DFT results

Crystal, Case, Functional, Remark, Result
amorphous In-Ga-Zn oxide (In:Ga:Zn = 1:4:1), "Ga atom (bonded to 4 O; 3.53 Å from the defect) at interstitial H (charge +1; as a hydroxyl; nearest metals Ga at 2.4 Å, In at 2.8 Å, Ga at 2.8 Å, Ga at 3.0 Å and In at 3.1 Å)", HSE06 on r2SCAN geometries, such values missed their lab check; a learned potential made the glass, nuclear quadrupole coupling constant C_Q of ⁷¹Ga 16.3 MHz
amorphous oxide of Ga and Zn in the atomic ratio 1:1, "Ga atom (bonded to 4 O; 3.82 Å from the defect) at interstitial H (charge +1; as a hydroxyl; nearest metals Ga at 2.4 Å, Ga at 2.4 Å, Zn at 2.5 Å, Zn at 2.6 Å and Zn at 2.9 Å)", HSE06 on r2SCAN geometries, such values missed their lab check; a learned potential made the glass, nuclear quadrupole coupling constant C_Q of ⁷¹Ga 23.4 MHz
amorphous oxide of In and Ga in the atomic ratio 1:5, "Ga atom (bonded to 5 O; to 4 O without the defect; 3.44 Å from the defect) at interstitial H (charge -1; as a hydroxyl; nearest metals Ga at 2.3 Å, Ga at 2.5 Å, Ga at 2.6 Å, Ga at 2.7 Å and Ga at 2.7 Å)", r²SCAN, "such values missed their lab check; a learned potential made the glass; metals trap two of the electrons, and in HSE06 such forms are almost never as stable as charge +1; includes a lasting rearrangement of the glass", nuclear quadrupole coupling constant C_Q of ⁷¹Ga -8.5 MHz; asymmetry parameter η of the electric field gradient tensor 0.36
amorphous InGaZnO_x (In/Ga/Zn molar ratio 2/3/1), "Ga atom (bonded to 5 O; 3.22 Å from the defect) at interstitial H (charge -1; as a hydroxyl; nearest metals Ga at 2.5 Å, In at 2.7 Å, Ga at 2.9 Å, In at 2.9 Å and Ga at 3.1 Å)", HSE06 on r2SCAN geometries, "such values missed their lab check; a learned potential made the glass; metals trap two of the electrons, and in HSE06 such forms are almost never as stable as charge +1", nuclear quadrupole coupling constant C_Q of ⁷¹Ga 14.3 MHz
amorphous Ga-Zn oxide (Ga:Zn = 1:2), "Ga atom (bonded to 4 O at 1.81 to 1.88 Å) (the higher in coupling of 2 such), defect-free, quenched sample 6", HSE06 on r2SCAN geometries, such values missed their lab check; a learned potential made the glass, nuclear quadrupole coupling constant C_Q of ⁷¹Ga 15.5 MHz
amorphous oxide of Ga and Zn in the atomic ratio 5:1, "Ga atom (bonded to 4 O; 2.92 Å from the defect) at an O vacancy holding one H (charge +1; as H on metal; the missing O was bonded to 3 Ga; nearest metals Ga at 1.7 Å, Ga at 2.3 Å, Ga at 2.5 Å, Ga at 2.9 Å and Ga at 3.3 Å)", LAK on r2SCAN geometries, such values missed their lab check; a learned potential made the glass, nuclear quadrupole coupling constant C_Q of ⁷¹Ga 25.6 MHz
amorphous In-Ga oxide (In:Ga = 1:2), "Ga atom (bonded to 4 O at 1.81 to 1.87 Å), defect-free, quenched sample 8", HSE06 on r2SCAN geometries, such values missed their lab check; a learned potential made the glass, nuclear quadrupole coupling constant C_Q of ⁷¹Ga 20.9 MHz
amorphous InGaZnO_x (In/Ga/Zn molar ratio 1/3/2), "Ga atom (bonded to 4 O; to 5 O without the defect; 2.34 Å from the defect) at an O vacancy (charge +2; the missing O was bonded to 3 Ga and 1 Zn; nearest metals Ga at 2.1 Å, Ga at 2.3 Å, Ga at 2.3 Å, Zn at 2.4 Å and Ga at 3.0 Å)", HSE06 on r2SCAN geometries, "such values missed their lab check; a learned potential made the glass; the sign means little, as η is near 1", nuclear quadrupole coupling constant C_Q of ⁷¹Ga 18.9 MHz
amorphous Ga-Zn oxide (Ga:Zn = 2:1), "Ga atom (bonded to 4 O at 1.84 to 1.86 Å), defect-free, quenched sample 5", HSE06 on r2SCAN geometries, "such values missed their lab check; a learned potential made the glass; the sign means little, as η is near 1", nuclear quadrupole coupling constant C_Q of ⁷¹Ga 13.5 MHz
amorphous-phase Ga2O3, "Ga atom (bonded to 5 O; 2.80 Å from the defect) at interstitial H (charge +1; as a hydroxyl; nearest metals Ga at 2.5 Å, Ga at 2.5 Å, Ga at 2.6 Å, Ga at 2.8 Å and Ga at 2.8 Å)", HSE06 on r2SCAN geometries, such values missed their lab check; a learned potential made the glass, nuclear quadrupole coupling constant C_Q of ⁷¹Ga 22.6 MHz
amorphous oxide of In and Ga in the atomic ratio 2:1, "Ga atom (bonded to 5 O at 1.90 to 2.10 Å), undefected host, quenched structure no. 5", HSE06 on r2SCAN geometries, such values missed their lab check; a learned potential made the glass, nuclear quadrupole coupling constant C_Q of ⁷¹Ga 11.1 MHz
amorphous InGaZnO_x (In/Ga/Zn molar ratio 1/1/2), "Ga atom (bonded to 4 O at 1.82 to 1.86 Å) (the 3rd highest in coupling of 3 such), undefected host, quenched structure no. 7", r²SCAN, such values missed their lab check; a learned potential made the glass, nuclear quadrupole coupling constant C_Q of ⁷¹Ga -14.7 MHz; asymmetry parameter η of the electric field gradient tensor 0.33